First-principles data

rutile cell of 16 TiO<sub>2</sub> formula units with 2 Ti replaced with Al and 1 O atom removed, lowest arrangement found, (100) film at -1% biaxial strain, space group Cm, the ideal rutile cell's axes; DFT (LDA) (remark: not checked against measurements; the rutile cell can't hold a distortion that may lower it; undoped rutile TiO2 comes out much too soft; includes local shifts around the defects); average a-axis polar displacement of titanium atoms: 0.035 Å; site-averaged Ti polar displacement δ<sub>b</sub>: 0.033 Å; average Ti polar off-centering along c: 0.000 Å; P<sub>ion</sub> (formal charges): 7.9 μC cm⁻²
perovskite (SrTiO<sub>3</sub>)_8 containing 4 substitutional Ca at Sr positions, one quasi-random cell, (001) film clamped to the lattice of SrVO3, space group Pm, pseudocubic axes a ≤ b; DFT (LDA) (remark: not checked against measurements; the perovskite cell's tilts and polarity may come from its cation order; for one orientation of the dopants; omits the quantum motion that keeps real SrTiO3 non-polar; includes local shifts around the defects); average a-axis polar displacement of titanium atoms: 0.000 Å; site-averaged Ti polar displacement δ<sub>b</sub>: 0.011 Å; average Ti polar off-centering along c: 0.096 Å
anatase-type TiO<sub>2</sub> containing 1 interstitial H and 1 Ti-site Sc for every 16 formula units, most stable configuration found, fully relaxed, Pm symmetry, ideal anatase axes, a ≤ b; r2SCAN+rVV10 (remark: not checked against measurements; includes local shifts around the defects); average a-axis polar displacement of titanium atoms: 0.013 Å; site-averaged Ti polar displacement δ<sub>b</sub>: 0.000 Å; average Ti polar off-centering along c: 0.005 Å; P<sub>ion</sub> (formal charges): 1.3 μC cm⁻²
anatase TiO<sub>2</sub>:Hf (1 Hf_Ti per 8 f.u.), (101) film at +2% biaxial strain, space group P1, the ideal anatase cell's axes; DFT-PBEsol (remark: not checked against measurements; includes local shifts around the defects); average a-axis polar displacement of titanium atoms: 0.004 Å; site-averaged Ti polar displacement δ<sub>b</sub>: 0.012 Å; average Ti polar off-centering along c: 0.002 Å
rutile cell of 16 TiO<sub>2</sub> formula units with 1 Ti replaced with Ca and 1 O atom removed, lowest arrangement found, stress-free, space group Fmm2, the ideal rutile cell's axes a ≤ b; DFT-PBEsol (remark: not checked against measurements; the rutile cell can't hold a distortion that may lower it; undoped rutile TiO2 comes out much too soft; includes local shifts around the defects); average a-axis polar displacement of titanium atoms: 0.050 Å; site-averaged Ti polar displacement δ<sub>b</sub>: 0.050 Å; average Ti polar off-centering along c: 0.000 Å
anatase-type TiO<sub>2</sub> containing 1 oxygen vacancy and 2 Ti-site La for every 8 formula units, lowest in energy of the arrangements tried, cell shape and volume relaxed, space group P1, parent anatase cell axes with a ≤ b; r2SCAN+rVV10 (remark: not checked against measurements; the anatase cell is probably only metastable; the anatase cell is partly reconstructed; an anion lies between two sites, so this means little; includes local shifts around the defects); average a-axis polar displacement of titanium atoms: 0.001 Å; site-averaged Ti polar displacement δ<sub>b</sub>: 0.099 Å; average Ti polar off-centering along c: 0.145 Å; P<sub>ion</sub> (formal charges): 26.1 μC cm⁻²
TiO<sub>2</sub> in the rutile structure, (110) film at +2% biaxial strain, space group Ima2, the ideal rutile cell's axes a ≤ b; r2SCAN+rVV10 (remark: not checked against measurements; functionals disagree on how polar it is; undoped rutile TiO2 comes out much too soft); average a-axis polar displacement of titanium atoms: 0.000 Å; site-averaged Ti polar displacement δ<sub>b</sub>: 0.000 Å; average Ti polar off-centering along c: 0.012 Å
rutile TiO2 with 2 Al for Ti and 1 O vacancy in 8 formula units, lowest arrangement found, (101) film at -2% biaxial strain, space group P1, the ideal rutile cell's axes; DFT (LDA) (remark: not checked against measurements; undoped rutile TiO2 comes out much too soft; includes local shifts around the defects); average a-axis polar displacement of titanium atoms: 0.024 Å; site-averaged Ti polar displacement δ<sub>b</sub>: 0.025 Å; average Ti polar off-centering along c: 0.042 Å; P<sub>ion</sub> (formal charges): 9.7 μC cm⁻²